Au3Ga2 (space group P-3m1) by hybrid DFT (HSE06) -> calculated electronic band gap 0.0 eV
MgCd5Se6 (space group P-62m) by hybrid DFT (HSE06) -> calculated electronic band gap 1.3 eV
Ga2BPAs2 (space group Imm2), +3% equibiaxial strain in (001), other strain components zero by DFT (LDA) -> hole effective mass m_h* harmonically averaged over directions 0.148 m_e, energy difference ΔE with respect to the unstrained lattice 20.41 meV atom⁻¹, average in-plane stress (σ_xx + σ_yy)/2 (tensile > 0) 5.587 GPa
Sc2FeGe4Sn2 (space group I4/mmm) by MACE-MPA-0 (machine-learned potential) -> formation energy from the elements -0.2 eV/atom